Simulation summary

r²SCAN+rVV10 gives orthorhombic CsScNpS5 (Cmcm, #63) a net magnetization of 0.17 T.

r²SCAN gives cubic CaYPdGa (F-43m, #216) an orbital-resolved DOS at EF for Ca 3d (eV⁻¹ per Ca atom) of 0.27, an orbital-resolved DOS at EF for Y 4d (eV⁻¹ per Y atom) of 0.68, an orbital-resolved DOS at EF for Pd 4d (eV⁻¹ per Pd atom) of 0.29, an orbital-resolved DOS at EF for Ga 4s (eV⁻¹ per Ga atom) of 0.019 and an orbital-resolved DOS at EF for Ga 4p (eV⁻¹ per Ga atom) of 0.82.

r²SCAN+U predicts that tetragonal Ba2MnNbO6 (I4/mmm, #139) has a basal-plane hole effective mass of 2.2 m_e and a hole effective mass along the c axis of 0.33 m_e.

r²SCAN gives tetragonal MoPd6Ga (P4/mmm, #123) a modulus of rigidity of 78.8 GPa, a tensile modulus of 208 GPa, a transverse contraction ratio of 0.32, a volumetric mass density of 11.3 g/cm^3, a hydrostatic bulk modulus of 194 GPa and a Ranganathan–Ostoja-Starzewski anisotropy index of 0.31.

r²SCAN+rVV10 predicts that rhombohedral CsNa2LaCl6 (R3, #146) has a DOS-weighted average of E − E_VBM over occupied Cl 3p states of -0.90 eV.

r²SCAN predicts that rhombohedral Li3CaMnN3 (R-3, #148) has an elastic constant C15 of -6.8 GPa.

r²SCAN predicts that hexagonal CeCuAl (P-62m, #189) has a volumetric mass density of 6.34 g/cm^3.

r²SCAN+rVV10 predicts that orthorhombic CaInBi4 (Cmcm, #63) has a spectral width of the indefinite-permittivity range of 0.00 eV and an average imaginary part of the interband relative permittivity (800–2500 nm) of 61.